Simulation summary

| Crystal | Symmetry | Case | Method | d_NN(Be–S) at q = +1 [angstrom] | Displacement of Be from the lattice site in charge state +1 [angstrom] | d_NN(Be–S) at q = -1 [angstrom] | Displacement of Be from the lattice site in charge state -1 [angstrom] |
|---|---|---|---|---|---|---|---|
| stibnite Sb₂S₃ | Pnma | Be_{Sb}, substitutional on Wyckoff letter c (multiplicity 4), sulfur coordination number 6, mean neighbour distance 2.84 Å | HSE06 | 2.08 | 0.70 | 2.02 | 1.09 |